Calculated properties

compound & space group & system & method & remark & result \\
\hline
low quartz (silica) & - & missing O atom, spin state with total moment 0 μB for defect charge +2 and 1 μB for defect charge +1 & DFT-r2SCAN & one charge is never the lowest (negative U) & configuration coordinate displacement ΔQ for the +2/+1 transition 4.01 amu^½ Å; largest shift in atomic position between the relaxed +2 and +1 charge states 0.63 Å \\
monoclinic hafnium oxide & - & complex formed by H in an interstitial position and Sc at the Hf position, spin state with total moment 1 μB for defect charge -1 and 0 μB for defect charge -2 & HISS & one charge is never the lowest (negative U); the pair isn't bound at some charges & configuration coordinate displacement ΔQ for the -1/-2 transition 4.48 amu^½ Å; largest shift in atomic position between the relaxed -1 and -2 charge states 0.96 Å \\
H_i near the a-HfO2/a-In3GaZn2O8 interface & - & within amorphous HfO2, 0.6 Å off interface 1, attached to 1 O in charge state q = +1, to 2 Hf and 1 Zn in charge state q = -1 & DFT-HSE06 & one site in one model; one charge is only metastable; this method missed its lab check; includes rebonding & configuration coordinate displacement ΔQ for the +1/-1 transition 10.3 amu^½ Å \\
beta-silicon nitride & - & P at the Si position, spin state with total moment 0 μB for defect charge +1 and 1 μB for defect charge 0 & HISS & one charge is never the lowest (negative U) & configuration coordinate displacement ΔQ for the +1/0 transition 1.99 amu^½ Å; largest shift in atomic position between the relaxed +1 and 0 charge states 0.24 Å \\
germanium-I & - & C in an interstitial position, spin state with total moment 0 μB for defect charge 0 and 1 μB for defect charge -1 & HISS & the spin is unsure & configuration coordinate displacement ΔQ for the 0/-1 transition 8.98 amu^½ Å; largest shift in atomic position between the relaxed 0 and -1 charge states 0.70 Å \\
diamond cubic silicon & - & complex formed by Li in an interstitial position and a single vacancy, spin state with total moment 3 μB for defect charge 0 and 2 μB for defect charge -1 & DFT-HSE06 & the spin is unsure & configuration coordinate displacement ΔQ for the 0/-1 transition 1.94 amu^½ Å; largest shift in atomic position between the relaxed 0 and -1 charge states 0.20 Å \\
beta-gallium oxide & No. 12 & Mg at the Ga position, Ga site type: 6 × O at mean 2.00 Å, spin polarization 1 μB at q = 0 and 0 μB at q = -1 & DFT-r2SCAN & this level is far from its measurements & configuration coordinate displacement ΔQ for the 0/-1 transition 0.88 amu^½ Å; largest shift in atomic position between the relaxed 0 and -1 charge states 0.05 Å \\
IGZO & No. 10 & complex formed by a missing O atom and Al at the Zn position, cation-ordered structure, O site coordinated by 3 In + 1 Zn (mean distance 2.12 Å), total magnetic moment 0 μB for q = +3 and 1 μB for q = +2 & DFT-r2SCAN & one charge is never the lowest (negative U); the pair isn't bound at some charges & configuration coordinate displacement ΔQ for the +3/+2 transition 3.40 amu^½ Å; largest shift in atomic position between the relaxed +3 and +2 charge states 0.17 Å \\
wurtzite AlN & P63mc & Cd on Al's site, net spin 2 μB at charge +1 and 1 μB at charge 0 & DFT-HSE06 & - & configuration coordinate displacement ΔQ for the +1/0 transition 1.11 amu^½ Å; largest shift in atomic position between the relaxed +1 and 0 charge states 0.08 Å \\
H_i near the a-HfO2/a-Al2O3 interface & - & amorphous Al2O3 layer, 0.3 Å away from interface 2, bonded to 1 oxygen when the charge is +1 and to 2 hafnium when it is -1 & DFT-HSE06 & one site in one model; not converged with the cell's size; its depth differs with its charge; this method missed its lab check; includes rebonding & configuration coordinate displacement ΔQ for the +1/-1 transition 15.5 amu^½ Å \\
4H-silicon carbide & No. 186 & Ag at the Si position, Si_h site, net magnetic moment 2 μB when the charge is -1 and 1 μB when it is -2 & DD-r²SCAN & the spin is unsure & configuration coordinate displacement ΔQ for the -1/-2 transition 0.75 amu^½ Å; largest shift in atomic position between the relaxed -1 and -2 charge states 0.04 Å \\
HZO & No. 7 & Mg at the Hf position, spin state with total moment 1 μB for defect charge -1 and 0 μB for defect charge -2 & HISS & one charge is never the lowest (negative U) & configuration coordinate displacement ΔQ for the -1/-2 transition 2.93 amu^½ Å; largest shift in atomic position between the relaxed -1 and -2 charge states 0.18 Å \\
V_O defect in the interface region of a-Al2O3 on a-InGaZnO4 & - & z = 1.2 Å into a-Al2O3 (z = 0 at interface 1), bonding neighbors: 2 Al, 1 Ga & DFT-HSE06 & one site in one model; one charge is only metastable; includes a wider rearrangement of the stack; not converged with the cell's size; a lower structure may be missing; this method missed its lab check; includes rebonding & configuration coordinate displacement ΔQ for the +2/0 transition 31.2 amu^½ Å \\
H_i near the a-HfO2/a-InGa3Zn2O8 interface & - & amorphous HfO2 layer, 3.4 Å away from interface 2, bonded to 1 oxygen when the charge is +1 and to 2 hafnium when it is -1 & DFT-HSE06 & one site in one model; one charge is only metastable; this method missed its lab check; includes rebonding & configuration coordinate displacement ΔQ for the +1/-1 transition 8.6 amu^½ Å \\
wurtzite gallium nitride & - & complex formed by a missing Ga atom and Sc at the Ga position, spin state with total moment 1 μB for defect charge -2 and 0 μB for defect charge -3 & DD-r²SCAN & - & configuration coordinate displacement ΔQ for the -2/-3 transition 1.67 amu^½ Å; largest shift in atomic position between the relaxed -2 and -3 charge states 0.10 Å \\
zinc-blende SiGe & - & W at the Si position, ordered-alloy cell, N↑ − N↓ equivalent to 2 μB with defect charge 0 and 1 μB with defect charge -1 & DFT-HSE06 & the same atoms are lower as another defect; the spin is unsure & configuration coordinate displacement ΔQ for the 0/-1 transition 0.84 amu^½ Å; largest shift in atomic position between the relaxed 0 and -1 charge states 0.04 Å \\